{"compound": "CrNbCN (11-20) surface", "space_group": "R3m", "system": "7.6 Å thick film", "method": "r2SCAN", "magnetic moment [μB per atom]": 0.76}
{"compound": "ordered CaMg5Al0.5Ga1.5", "space_group": "C2", "method": "HSE06", "formation energy [eV per atom]": -0.16}
{"compound": "Al2PAs", "space_group": "P-6m2", "method": "PBEsol", "density of states within about 0.2 eV of the Fermi level [states/eV per atom]": 0.220, "mean Fermi velocity [10⁵ m/s]": 5.508}
{"compound": "SrPdPt2O6", "space_group": "Cmmm", "method": "PBEsol", "density of states within about 0.4 eV of the Fermi level [states/eV per atom]": 0.198}
{"compound": "IrNi7GeSi7", "space_group": "Pm", "system": "point defect Mn_Ni (site 3 of 7), 14.3% Mn-doped", "method": "r2SCAN+rVV10", "density of states within about 0.4 eV of the Fermi level [states/eV per atom]": 0.271}
{"compound": "Ga6AlBAs8", "space_group": "Pm", "system": "neutral point defect H_i, 32-atom simulation cell", "method": "HSE06", "remark": "doubtful: a missing or small moment may come from starting with too little spin, or none", "calculated widest gap near the Fermi level [eV]": 0.320, "calculated gap between filled and empty levels [eV]": 0.000, "net spin moment of the cell [μB]": 0.000, "largest spin moment on one atom [μB]": 0.000}
{"compound": "Ti3Cu2Al4 (001) surface", "space_group": "C2/m", "system": "6.8 Å thick film", "method": "PBEsol", "work function [eV]": 4.30}
{"compound": "ordered Ba0.5Sr0.5Sn2O3", "space_group": "Amm2", "method": "vdW-DF2", "electron effective mass [electron masses]": 0.33}